First-principles data

Calculations on Al2AsSb [R3m] (-4.5% uniaxial strain along [0001], other dimensions held) with MACE-MPA-0 (machine-learned potential) yield a lowest Γ-point phonon frequency excluding acoustic modes (imaginary reported as negative) of 54.36 cm-1.
Calculations on copper peroxide [Cmcm] with PBE yield a DOS near EF (about ±0.2 eV) of 0.728 states/eV per atom.
With r2SCAN, we obtain for Hf2Nb2Mo2C5 [Cm] (under biaxial strain of +0.8% in the (001) plane) a largest Nb–ligand distance in the first coordination shell of 2.315 Å and an ε⊥ (normal to the (001) plane) of -0.472 %.
Calculations on TaReS2Te2 [P-6m2] with PBE+D3(BJ) yield a unit-cell parameter a of 3.372 Å, a unit-cell parameter c of 12.83 Å, a density of 9.022 g cm⁻³ and an avg. NN distance rNN of 2.598 Å.
Calculations on IrAgCdSn [P21] (-0.8% biaxial strain in the (100) plane) with PET-OMAD-S (machine-learned potential) yield a strain energy of 1.289 meV per atom and a mean in-plane normal stress in the tension-positive convention of -1.455 GPa.
Calculations on carbon dioxide [P6222] (at 3 GPa) with GW (G0W0@PBE) yield a computed E_gap of 9.43 eV.
Calculations on a two-dimensional crystal of Fe2SbPSe6 with PBE yield a net magnetization of 0.20 μB per atom.
Calculations on PtNi6 [C2/m] (spins ferromagnetic) with AM05 yield a net magnetization of 0.57 μB per atom.
Calculations on Al3GaAs4 [P-43m] (-2.25% biaxial strain in (111), no Poisson relaxation) with GFN1-xTB (tight binding) yield a strain energy of 11.65 meV per atom and a mean in-plane normal stress in the tension-positive convention of -3.959 GPa.
With MACE-MPA-0 (machine-learned potential), we obtain for Li3GaO3 [R32] (remark: without LO-TO splitting) a top zone-centre optical mode of 699 cm-1.
With PBEsol, we obtain for SnGe3Si2N8 [Pm] (+3% biaxial strain in (001), no Poisson relaxation) a strain energy of 26.85 meV per atom and a mean in-plane normal stress in the tension-positive convention of 11.25 GPa.
Calculations on SnGe3 [R3m] (under biaxial strain of +0.5% in the (0001) plane) with PBEsol yield an ε⊥ (normal to the (0001) plane) of -0.232 %.